First-principles data

Q: What does HSE06+D3(BJ)//r2SCAN+rVV10 give for W_2 cluster adsorbed on a freestanding MoS₂ monolayer with a top-side S vacancy concentration of 1/16 (lowest-energy structure found, unreacted with the surface) (remark: the same calculation in r2SCAN+rVV10 missed its lab check; rests on an intact structure that is metastable against reacting with the surface; the program warned about an electronic state; the flat form isn't level)?
A: The binding energy per atom relative to free atoms (positive = bound) is 5.07 eV.

Task: estimate the rev-vdW-DF2 result for Sn_2 cluster supported on a WSe₂ monolayer (lowest-energy structure found, unreacted with the surface) (remark: the same calculation in r2SCAN+rVV10 missed its lab check; the program warned about an electronic state).
Answer: binding energy per atom relative to free atoms (positive = bound) 1.88 eV

Q: What does HSE06+D3(BJ)//r2SCAN+rVV10 give for Fe_2 cluster on the clean m-HfO₂(1̄11) surface (lowest-energy structure found, unreacted with the surface) (remark: the same calculation in r2SCAN+rVV10 missed its lab check; the program warned about an electronic state)?
A: The binding energy per atom relative to free atoms (positive = bound) is 1.88 eV.

Task: estimate the HSE06+D3(BJ)//r2SCAN+rVV10 result for SiO₂(101)-supported Mo_4 (α-cristobalite phase, 2.4 –OSiMe3 and 2.4 –OH per nm² of surface) (lowest-energy structure found, unreacted with the surface) (remark: the same calculation in r2SCAN+rVV10 missed its lab check; may include a change of the surface itself; an atom lies within the surface; rests on an intact structure that is metastable against reacting with the surface).
Answer: binding energy per atom relative to free atoms (positive = bound) 2.30 eV and fragmentation energy into adsorbed clusters of 2 and 2 atoms 2.14 eV

Q: What does HSE06+D3(BJ)//r2SCAN+rVV10 give for 2-atom Re nucleus on H-terminated Si(111) (1 H per top Si) (lowest-energy isomer located, incl. any surface reaction) (remark: the same calculation in r2SCAN+rVV10 missed its lab check; it reacts with the surface, and a lower structure may well be missing)?
A: The binding energy per atom relative to free atoms (positive = bound) is 4.22 eV.

Task: estimate the DFT (PBEsol) result for Pt_3 on clean MgO(100) (lowest-energy structure found, unreacted with the surface) (remark: the same calculation in r2SCAN+rVV10 missed its lab check; the program warned about an electronic state).
Answer: binding energy per atom relative to free atoms (positive = bound) 3.94 eV

Task: estimate the r2SCAN+rVV10 in VASP result for Al_4 cluster supported on a WS₂ monolayer (lowest-energy structure found, unreacted with the surface) (remark: this method missed its lab check).
Answer: binding energy per atom relative to free atoms (positive = bound) 2.06 eV

Q: What does DFT (PBEsol) give for Pt_3 cluster on graphene (lowest-energy structure found, unreacted with the surface) (remark: the same calculation in r2SCAN+rVV10 missed its lab check; the program warned about an electronic state)?
A: The binding energy per atom relative to free atoms (positive = bound) is 3.46 eV.

Q: What does HSE06+D3(BJ)//r2SCAN+rVV10 give for Zn_2 cluster on the clean α-Al₂O₃(0001) surface (lowest-energy structure found, unreacted with the surface) (remark: the same calculation in r2SCAN+rVV10 missed its lab check; a much lower form may have been missed)?
A: The binding energy per atom relative to free atoms (positive = bound) is 0.58 eV.

Q: What does DFT (PBEsol) give for 6-atom Pt cluster on the Ru(0001) surface (lowest-energy structure found, unreacted with the surface) (remark: the same calculation in r2SCAN+rVV10 missed its lab check; a larger cell may hold a lower, longer shape; the program warned about an electronic state)?
A: The binding energy per atom relative to free atoms (positive = bound) is 6.33 eV.

Q: What does DFT (PBEsol) give for Pt_3 on clean ZrN(100) (lowest-energy structure found, unreacted with the surface) (remark: the same calculation in r2SCAN+rVV10 missed its lab check; the program warned about an electronic state)?
A: The binding energy per atom relative to free atoms (positive = bound) is 5.68 eV.

Q: What does DFT (PBEsol) give for Sn_4 on clean GaN(101̄0) (lowest-energy structure found, unreacted with the surface) (remark: the same calculation in r2SCAN+rVV10 missed its lab check; the program warned about an electronic state)?
A: The binding energy per atom relative to free atoms (positive = bound) is 3.62 eV.

Task: estimate the DFT (PBEsol) result for Sn_5 on clean distorted-cubic TaN(100) (lowest-energy structure found, unreacted with the surface) (remark: the same calculation in r2SCAN+rVV10 missed its lab check; the program warned about an electronic state; a soft, vacancy-free slab, unlike the real crystal).
Answer: binding energy per atom relative to free atoms (positive = bound) 3.63 eV

Task: estimate the r2SCAN+rVV10 result for a cluster of 3 Co atoms on Si₀.₅Ge₀.₅(100)-2×1 whose dimer atoms are all singly H-terminated (lowest-energy isomer located, incl. any surface reaction) (remark: this method missed its lab check; an atom lies within the surface; it reacts with the surface, and a lower structure may well be missing; its magnetic state differs between methods).
Answer: binding energy per atom relative to free atoms (positive = bound) 3.58 eV